{"formula": "low-density amorphous InGaZnO4 (5.24 g/cm³)", "case": "O atom (bonded to 1 In and 3 Zn; 3.64 Å from the defect) at interstitial H (charge -1; as H on metal; nearest metals Zn at 1.6 Å, Zn at 1.8 Å, Zn at 3.3 Å, Ga at 3.4 Å and Ga at 3.7 Å)", "xc": "HSE06 on r2SCAN geometries", "remark": "such values missed their lab check; a learned potential made the glass; usually not the lowest form at this charge", "nuclear quadrupole coupling constant C_Q of ¹⁷O [MHz]": 2.92}